Computed values

β-Si₃N₄ (space group P6₃/m), Auᵢ defect, net charge +1 e; PBEsol; radial distance R of the 3 nearest N atoms from Au 2.36 Å; Au–N bond-stretching force constant (3 nearest N neighbours) 1.9 eV/Å²